First-principles data

Calculations on the reaction [C6H5N]H* + HfCl4 → [C6H5N]HfCl3* + HCl at a full inhibitor layer of aniline (bound by aniline → C6H6N* + H*; 1.7 per nm²), less one molecule per cell, on adsorbate-free amorphous HfO$_{2}$ (1.19 nm² cell, gas at 10 Pa) with transition-state theory on optB88-vdW//r²SCAN+rVV10 (remark: not checked against measurements; from a constrained structure, not a true saddle; one patch of a glass that a learned potential made; the reference layer relaxed to a lower form; the true top may be higher; with estimated vibrations) yield an Arrhenius activation energy for reaction from the adsorbed state (250 °C) of 1.79 eV, a decadic logarithm of the rate coefficient in s⁻¹ for reaction out of the adsorbed state at 250 °C of -4.2 and a lg of the reactive collision probability at the surface at 250 °C of 0.0.